According to TASK on r2SCAN geometries, Zn2SnO4 (P4122) with Sb on 6.25% of the Zn sites (1.5×10²¹ cm⁻³) (periodic array of neutral dopants, site beside 4 O, at the undoped r2SCAN lattice, site symmetry 2, no spin-orbit coupling) (remark: not checked against measurements) has a calculated ⟨E⟩ − E_VBM of the Sb s gap level of 1.10 eV, a calculated lower bound of the Sb s defect band in the gap, referenced to the VB edge of 0.89 eV, a calculated energy of the top of the Sb s gap level above E_v of 1.18 eV, an occupation fraction of the Sb s-derived gap state of 100 % and a fraction of the Sb s level in the band gap residing on Sb of 28 %. According to TASK on r2SCAN geometries, Ge-doped MgZnO2 (Pmc2₁), 12.5% Ge_Zn, 2.6×10²¹ cm⁻³ (ordered alloy, charge-neutral dopants repeated periodically, cell at the pristine-host r2SCAN lattice, dopant site symmetry m (Cs), spin-orbit omitted) (remark: not checked against measurements; the host is distorted throughout the cell; another form is close in energy, and other methods may prefer it) has a calculated lowest in-gap IB mean energy, E − E_VBM of 0.24 eV, a calculated lowest in-gap impurity band, lower edge relative to the valence band maximum of 0.11 eV, a calculated lowest gap impurity band, upper edge above the VBM of 0.32 eV, a percent occupancy of the lowest impurity band in the forbidden gap of 100 %, a PDOS weight on Ge of the lowest in-gap impurity state of 8 % and a share on Ge's neighbours of the lowest impurity band in the gap of 23 %. At the r2SCAN+rVV10 level, the etch step Cl2(g) → Cl (on 1 Hf and 1 O) + Cl (on 1 Hf), with the surface's Hf-O parted (Cl2 breaking its Cl-Cl bond) on uncovered monoclinic HfO2 (-111) (1.31 nm² supercell) (remark: not checked against measurements; a higher saddle may lie on the way; the saddle covers only a later part of the step) shows an intrinsic activation energy (relative to the adsorbed reactant) of 0.16 eV and a transition-state energy vs. reactants at infinite separation of -0.61 eV. At the rev-vdW-DF2 level, SiCl3CH3 adsorbed on the NiSi (010) facet terminated by nickel and silicon (b axis shortest, c axis longest) (remark: this method missed its lab check) shows a ΔE_ads (negative for stable adsorption) of -0.43 eV and a formation energy with CH4(g), SiH4(g), HCl(g) and H2(g) as reference species of -2.81 eV. At the DD-r2SCAN level, the Mg–Zr complex (Mg(In)–Zr(In)) in bixbyite indium oxide (No. 206) (most stable geometry for each charge state) (remark: not checked against measurements) shows a (1+/0) thermodynamic transition level above the valence band edge of 0.90 eV, a shift per unit pressure of the (+1/0) defect level measured from the valence band edge, E_T − E_V of -10 meV/GPa and a rate of change with pressure of E_C − E_T for the (+1/0) level of 46 meV/GPa. At the HISS level, an N vacancy near the interface of Si2N2O on Si(001) (2.4 Å into the amorphous Si2N2O from interface 1, at a site bonded to 3 Si) (remark: one site in one model; shallow levels aren't counted; the defect moves or rebonds away from this site) shows a stable charge state throughout the Si band gap of 1 e. According to PBEsol, wurtzite Al0.67Sc0.33N co-doped with Zn (8.33% of cation sites) and Ti (8.33% of cation sites) (zero stress, single Al24Sc16Ti4Zn4N48 SQS, homogeneous polarization switching via the nonpolar h-BN-like phase) (remark: not checked against measurements) has a ferroelectric switching barrier of 23.1 meV per formula unit, a total energy change on polarization reversal with the dopant configuration frozen of 9.9 meV per formula unit and a half the switched polarization along c of 96.6 μC cm⁻². According to r2SCAN+rVV10, the band of the N-H stretch of weakly hydrogen-bonded NH bonded to Hf and Si (one mode per cell) at the reacting site before the step N-Hf(NH2)(NMe2)2* + NH3 → N-Hf(NH2)2(NMe2)* + HNMe2 (earlier: Hf(NMe2)4 binds at N-H and loses NMe2 as HNMe2, then NH3 replaces the grafted group's NMe2 with NH2, releasing HNMe2) on β-Si3N4(0001) with 6.0 NH2 and 6.0 NH per nm² (1.5 nm² cell) (remark: such values missed their lab check in r2SCAN+rVV10) has a harmonic frequency of 3529 1/cm and a vibrational wavenumber in the harmonic approximation with hydrogen exchanged for deuterium of 2579 1/cm. According to harmonic transition-state theory on optB88-vdW//rev-vdW-DF2, the reaction SiH2I2* → SiHI2* + H* on Co/Si-terminated CoSi(100) precovered with 3.2 Me-amd per nm² (1.56 nm² cell, Me-amd: N,N'-dimethylacetamidinate) (remark: the same calculation in rev-vdW-DF2 missed its lab check on clean surfaces' barriers; the layer has a lower arrangement that the search missed; the barrier may be too low, as DFT didn't follow the whole path; any barrier to entering the layer is left out) has a log10 of the reactive uptake coefficient at 300 °C, excluding site blocking by the layer of -4.7. At the r2SCAN+rVV10 level, a freestanding (0001)-oriented film of wurtzite AlN (P63mc, 7 cation layers thick) (2×2 cell of 33 Å², terminated by 3 OH⁻ (positive face) and 3 H⁺ (negative face), with 1 Al replaced by La in the surface cation layer at the positive face) (remark: not checked against measurements; includes a lasting rearrangement of the host; sensitive to the arrangement of H; the k-mesh can miss a band edge) shows an ionization energy I at the face with positive polarization charge of 4.58 eV, an ionization potential (IP) of the negative polar face of 3.47 eV, an EA (positive polar face) of 1.90 eV, an E_ea (negatively polarised face) of 0.79 eV and a calculated electronic band gap (counting any surface states) of 2.68 eV. According to rev-vdW-DF2, N(CH3)2* → CH3NCH2* + H* on the Al-terminated Ni2Al3(10-11) surface (remark: the barrier may be too low, as DFT didn't follow the whole path) has a d_TS(C-H), breaking bond of 2.08 Å, a modulus of the imaginary harmonic frequency of the transition structure on a rigid slab of 73 1/cm, a net Bader charge of the adsorbate at the transition state of -0.93 e and a zero-point energy correction to the forward activation energy of -0.15 eV. According to PBE0-D3(BJ)//ωB97X-D3(BJ), the gas-phase ion-pair formation e⁻ + SePh2 → SePh⁻ + Ph⁺ + e⁻ (remark: not checked against measurements) has a reaction threshold energy from thermochemistry at 0 K of 9.09 eV. According to HSE06 ΔSCF, a Si atom (bonded to 3 Si at 2.35 to 2.55 Å and 1 Ge at 2.47 Å; 2.1 Å from the defect's centre; 7.8 Å into the Si0.75Ge0.25 from the interface) at a Si vacancy (charge -2; 8.9 Å into the Si0.75Ge0.25 from the interface) in a stack of Si0.75Ge0.25(001)/SiO2 heterostructure with the Si0.75Ge0.25 epitaxially strained to Si (remark: atoms' shifts narrowly missed their lab check; one small model of the interface; the alloy is an ordered stand-in; the frozen core made Si's shifts 12% too large in test molecules) has a defect-induced shift in the Si 2p binding energy of the same atom of -0.86 eV. According to HSE06-D3//r2SCAN+rVV10, EtSH adsorbed on AlN(0001), with three F for every four top Al atoms (associative (non-dissociative) adsorption at 1.00 nm⁻²) (remark: not checked against measurements; the slab has an unscreened polarization field; a bond of the surface opens) has a binding energy to the surface (negative if bound) of -2.25 eV. According to r2SCAN+rVV10 with HSE06 band edges, a Cl interstitial defect in MgZnSe2 (No. 115) (atomically ordered alloy, growth limit most favourable to defect formation, chlorine chemical potential of -1.9 eV measured from the element) (remark: a lower state may be missing; not checked against measurements) has a formation energy E_f of the defect with charge +2 for a Fermi level at the top of the valence band of 1.17 eV and a formation energy E_f of the defect with charge -1 for a Fermi level at the top of the valence band of 4.08 eV. At the r2SCAN molecular dynamics level, the recoil ejection of Mo from the surface of (100) surface of molybdenum, initially bare, with 5.1 sulfur atoms added per square nanometer (Mo kicked along the outward surface normal with 7.681 eV, bonded by 9 Mo-Mo and 2 Mo-S bonds, 1.06 Å beneath the topmost atom, 0.79 nm² supercell, T = 0 K, single trajectory) shows a maximum restoring force on the Mo atom of 3.66 eV/Å, a height gained by the molybdenum atom at the force maximum of 0.65 Å, an off-normal flight angle at the point of Mo escape of 0 degrees, a kinetic energy of the outgoing molybdenum atom transverse to the surface normal as it comes free of 0.00 eV, a kinetic energy E_k of the slab as the molybdenum atom comes free of the surface of 0.68 eV and a max atomic displacement (slab atoms, at the time of Mo escape) of 0.22 Å. According to rev-vdW-DF2, the band of the Si-O stretch of OH bonded to Si (mixed with the motion of the slab's own bonds; bend of OH bonded to Si; the higher in wavenumber of 2 such; 2 modes per cell) at the reacting site after the step O-H* + SiMe3(NEt2) → O-SiMe2(NEt2)* + CH4 on α-cristobalite SiO2(101) surface with 4.9 single silanol groups per nm² (1.6 nm² surface cell) (remark: the product may have lower forms) has a mean length of the bonds involved in the stretch of 1.632 Å. At the binary-encounter-Bethe (BEB) theory on G0W0 levels//ωB97X-D3(BJ) level, gaseous Mg(SMe)2 (name: bis(methanethiolato)magnesium) (remark: not checked against measurements) shows a Maxwellian EII rate coefficient at kT_e = 2 eV of 1e-15 m³/s, a Maxwellian EII rate coefficient at kT_e = 3 eV of 6.7e-15 m³/s, a Maxwellian EII rate coefficient at kT_e = 5 eV of 3.6e-14 m³/s and a Maxwellian EII rate coefficient at kT_e = 10 eV of 1.5e-13 m³/s. According to HSE06, a substitutional Hg impurity at the Sn site in rutile tin dioxide (charge 0, spin 1, about D2h symmetry, nucleus: O with 2 Sn at 2.04 to 2.05 Å and 1 Hg at 2.17 Å, 2.17 Å from the atom with the most spin, mean of 4 alike) has an isotropic ¹⁷O hyperfine constant A_iso of -29.3 MHz, an electron–nuclear dipolar coupling constant T for ¹⁷O (A∥ = A_iso + 2T) of -20.7 MHz, a C_Q(¹⁷O) of 8.71 MHz, an EFG asymmetry parameter η of 0.45, a ∫(ρ↑ − ρ↓) dV over the atom's Voronoi cell of 0.245 electrons and a N_s↑ − N_s↓ in the atom's PAW sphere of 0.009 electrons. At the r2SCAN+rVV10//rev-vdW-DF2 level, the elementary step SiHCl3* → SiCl3* + H* on the Si termination of Mo3Si(110) at 14.8 nm⁻² F precoverage (supercell area of 1.35 nm²) (remark: the same calculation in rev-vdW-DF2 missed its lab check on clean surfaces' barriers; the layer has a lower arrangement that the search missed; the surface itself rearranges; counts from the reactant's rearranged layer; the top may be too high, as its layer is in a higher form than the reactant's; may include a further rebuilding of the surface; the barrier may be too low, as DFT didn't follow the whole path) shows a saddle-point energy with respect to the gaseous reactant of 0.85 eV. According to PBEsol on r2SCAN+rVV10 geometries, an isolated slab with 6 metal-atom layers built from bulk P42/nmc HfO2 in the (101) orientation (indexed on a 3.6 × 3.6 × 5.2 Å cell, with 2 H2O taken up on each face, doped with 1 Si for Hf per 45 Å² cell, dopants in the second cation layer at the face with the lower vacuum level before doping) (remark: the same calculation in r2SCAN+rVV10 missed its lab check) has a segregation energy E_seg with respect to the middle of the film (negative values favor segregation) of -0.335 eV per Si. At the PBEsol at r2SCAN's lattice level, S on Si's site next to Sb on Si's site in diamond cubic Si (Fd-3m) (charge +1, C3v symmetry) shows a S–Si separation averaged over 3 neighbours of the defect's sulfur atom (64-site supercell, single-k-point sampling) of 2.298 Å. At the r2SCAN level, Ca on Ga's site next to a vacancy of N in wurtzite GaN (P63mc) (in its lowest form at each charge) (remark: not checked against measurements) shows a (1+/0) thermodynamic transition level above the valence band edge of 0.34 eV, a shift per unit pressure of the (+1/0) defect level measured from the valence band edge, E_T − E_V of -27 meV/GPa and a rate of change with pressure of E_C − E_T for the (+1/0) level of 63 meV/GPa. According to HSE06 on r2SCAN geometries, an O atom (bonded to 2 In and 2 Zn; 3.73 Å from the defect) at interstitial H (charge +1; as a hydroxyl; nearest metals Zn at 2.4 Å, In at 2.6 Å, In at 2.8 Å, In at 2.8 Å and In at 3.4 Å) in amorphous In-Zn oxide (In:Zn = 2:1) (remark: such values missed their lab check; a learned potential made the glass; includes a lasting rearrangement of the glass) has an oxygen-17 quadrupolar coupling C_Q of 2.64 MHz. At the r2SCAN + T-matrix and Boltzmann transport level, a substitutional Si impurity at the Zn site in zinc selenide (charge state +2, free-carrier scattering neglected, defect concentration 1 × 10²⁰ cm⁻³) (remark: this method missed its lab check on dopants that give free carriers; the defect's scattering is probably a little low) shows a κ_L (300 K, boundary MFP 20 nm) of 3.26 W/m-K, a κ_L (300 K, boundary MFP 100 nm) of 6.11 W/m-K and a κ_L (300 K, boundary MFP 1000 nm) of 10.3 W/m-K. At the r2SCAN level, zirconia (No. 137) (tetragonal phase, pulled along [110] with every other stress component zero) (remark: this method missed its lab check; in r2SCAN an instability sets in before the peak) shows an ideal tensile strength (first maximum of the true stress) of 97.1 GPa and a ratio of theoretical strength to Young's modulus (σ_th/E) of 0.226. According to r2SCAN, an O atom (bonded to 1 In and 3 Zn; 3.53 Å from the defect) at an O vacancy (charge 0; the missing O was bonded to 1 In and 3 Zn; nearest metals Zn at 1.6 Å, Zn at 2.1 Å, Zn at 2.3 Å, In at 2.6 Å and Zn at 3.3 Å) in a-InZnO (In:Zn = 1:5) (remark: not checked against measurements; a learned potential made the glass; with the core hole its sign may differ) has an initial-state ΔBE(O 1s) vs. the O mean in the defect-free film of -0.01 eV and an initial-state ΔBE(O 1s) vs. the same atom without the defect of -0.04 eV. According to r2SCAN on HSE06 geometries, the Sr–vacancy complex (Sr(La)–v(O)) in hexagonal lanthanum oxide (No. 164) (charge 0, spin 1/2, on the O site with 6 La at a mean 2.73 Å, about Cs symmetry, nucleus: Sr with 6 O at 2.38 to 2.87 Å, part of the defect, 5.65 Å from the atom with the most spin) (remark: the isotropic part lacks core polarization) has an a_iso(⁸⁷Sr) of -28.1 MHz and a b(⁸⁷Sr) (hyperfine convention A∥ = a + 2b) of -3.29 MHz. According to r2SCAN-D4/SMD//B3LYP-D4, the aqueous cleavage of the Hf-O bond of HfF3-OSi(OH)3 (a cluster model of a silicate of Hf) by HF (3 further explicit waters, etchant at 1 mol/L, a path on which the metal first binds the new group) (remark: this method missed its lab check; in ωB97M-V/SMD it lies below a neighboring minimum, so is no barrier from that side; includes the metal's uptake of water; the metal may hold too few waters; forms with a further bridge, which can be much lower, were left out) has a Gibbs free energy of the second transition state (H transfer) relative to the separated reactants at 25 °C of -92.9 kJ/mol. According to HSE06 on r2SCAN geometries, an In atom (bonded to 5 O; 3.56 Å from the defect) at interstitial H (charge -1; as a hydroxyl; nearest metals Zn at 2.2 Å, In at 2.4 Å, Zn at 2.4 Å, Zn at 2.7 Å and Zn at 3.0 Å) in amorphous In-Ga-Zn oxide (In:Ga:Zn = 1:1:2) (remark: such values missed their lab check, which had only other elements; a learned potential made the glass; it may ionize in a larger cell; metals trap two of the electrons, and in HSE06 such forms are almost never as stable as charge +1) has a ¹¹⁵In NMR quadrupolar coupling parameter C_Q of -180 MHz. At the optB86b-vdW on r2SCAN geometries level, a substitutional Ru impurity at the Ti site in titanium monosilicide (No. 62) (element-rich limits at μ_i = μ_i(pure element) or where a vacancy formation energy reaches zero, other compounds neglected) (remark: not checked against measurements) shows a dissolution energy of Ru from bulk Ru (Ti-rich) of 1.55 eV and a dissolution energy of Ru from bulk Ru (Si-rich) of 0.00 eV. According to r2SCAN+rVV10, the reaction H2(g) + Cl* → H* + HCl(g) (exchange with a surface group; the molecule's H atom bonds to the surface group's Cl atom, and the rest of the molecule stays on the surface) at a surface In atom on otherwise bare InP(001)(2×4) mixed-dimer surface (H adsorbed on a neighbouring P atom, 2.77 nm² slab cell) has a zero-point vibrational energy (ZPVE) correction to the barrier height, measured from the adsorbed state of -0.01 eV, a ZPE correction to the transition state energy, referenced to the separated reactants of 0.05 eV, a ZPE correction to the adsorption energy of the unreacted adsorbed state of 0.06 eV and a zero-point vibrational contribution to the energy of reaction, from isolated reactants to isolated products of 0.04 eV.